DFT results

We ran r2SCAN on the (011) facet of Ca$_{7}$F$_{48}$LiMg$_{16}$ in No. 1 (remark: perhaps lowered by a distortion) and found that its surface energy is 0.75 J/m2. When the (131) facet of AcS$_{3}$SeY$_{2}$ in No. 63 is calculated with r2SCAN, the surface energy is 0.72 J/m2.